First-principles data

compound, space group, theory, energy of mixing from PtPd2Tl and NiPd2Tl in the P4/mmm structure [meV/atom]
NiPtPd4Tl2, Cmmm, MACE-MPA-0 (machine-learned potential), 2.54